Computed values

RPA@r2SCAN predicts that monoclinic TiTa2W (space group C2) (remark: doubtful: it includes the strain energy of another functional's geometry) has an energy relative to the composition-weighted average of TiW3 and TiTa3 in their Immm forms of -35.53 meV atom⁻¹.